Crystal  Case  Theory  Remark  Shortest bond length Al-W (to the surface) [Å]  Longest bond length Al-W (to the surface) [Å]  Height above the adsorbate-free surface's top heavy atom [Å]
clean W(110) surface  Al atom (bonded to 4 W of the surface) of the adsorbed product of the step AlMe* → Al* + Me* (earlier: AlMe3 monomer dissociates at its bond to Me, then the fragment gives Me to the face), adsorbate coverage of 0.88 per nm²  r²SCAN+rVV10  the product may have lower forms  2.55  2.99  1.9